GaSF (Pnnm), As substituting for S, 1 in 8
functional: HSE06+D3
a: 5.085 Å
b: 11.56 Å
c-axis length: 3.700 Å
doped-site bond distance d_avg, averaged over the 3 nearest neighbours: 2.400 Å
relative variation of the volume per atom: 1.141 %

Sc₂O₂ClBr, Te-for-Br substitution (Te_Br) in a sheet, 1 in 4
functional: hybrid DFT (HSE06)
calculated widest gap in the density of states around EF: 1.814 eV
calculated gap between the highest occupied and lowest unoccupied levels: 1.148 eV
M_tot per cell: 1 μ_B
maximum atom-resolved spin moment: 0.593 μ_B

monoclinic VLaO₄, Hf-for-vanadium substitution (Hf_V), 1 in 4
functional: DFT (r2SCAN)
energy of substitution: 1.18 eV

Pt₄TiSe₁₀ (P-3m1), neutral Pt self-interstitial (Ptᵢ), 45-atom cell, from the pure elements
functional: rVV10
defect formation enthalpy ΔHf: 0.86 eV

TaLaN₂O (Fmmm)
functional: DFT-PBEsol
average volume per atom: 12.9 Å3/atom

Ga₂Mn₃Tb₃Si (P31m), Al-for-Ga substitution (Al_Ga), 1 in 6
functional: PBEsol+DMFT
maximum dynamically screened moment of a d shell in the paramagnetic state: 2.881 μ_B
largest instantaneous d-shell magnetic moment: 3.221 μ_B

AgSb2Te4 (R-3m), sheet, 2 layers
functional: HSE06+D3(BJ)
mean density of states in a window of roughly ±0.2 eV centred on EF: 0.392 states/eV per atom

Cu₂RhFe (I-4m2), (100) face, 7.3 Å film
functional: hybrid DFT (HSE06)
magnetic moment per atom: 1.03 μ_B/atom